Computed values

tetragonal CuAuAl2S4 (space group I-4, #82) by r²SCAN (remark: doubtful: the cell and its end members may not have kept one structure) → energy of mixing from CuAlS2 and AuAlS2 in the I-42d structure 4.222 meV/atom